Computed values

Task: estimate the r2SCAN+U result for Cr1 O5 Sr3 in #129.
Answer: density 4.33 g/cm3

Task: estimate the r²SCAN result for NaPdVO4 in P4122.
Answer: density 4.33 g/cm3, energy relative to competing phases 104 meV per atom and E_coh 4.88 eV per atom

Task: estimate the r2SCAN+U result for Mg7Co2O9 in I4/mmm.
Answer: density 4.25 g/cm3 and energy relative to competing phases 2 meV per atom

Q: What does r²SCAN give for As7 Ni12 Tm2 in #174?
A: The density is 9.26 g/cm3, the energy relative to competing phases is -5 meV per atom and the total density of states (TDOS) at EF is 0.52 per eV per atom.

Q: What does optB86b-vdW give for Ge1 Sb4 Se7 in #164?
A: The density is 5.85 g/cm3 and the energy relative to competing phases is -4 meV per atom.

Q: What does r²SCAN give for Ca1 O4 Sc1 Y1 in #62?
A: The density is 4.44 g/cm3, the energy relative to competing phases is 35 meV per atom and the E_coh is 6.73 eV per atom.

Task: estimate the r²SCAN result for Al2 B8 C2 Ta3 Ti5 in #194.
Answer: density 7.29 g/cm3, energy relative to competing phases 28 meV per atom and E_coh 6.88 eV per atom

Q: What does r²SCAN give for Ru8 Sn5 Ta3 in #123?
A: The density is 12.56 g/cm3, the energy relative to competing phases is 31 meV per atom, the E_coh is 5.92 eV per atom and the total density of states (TDOS) at EF is 0.48 per eV per atom.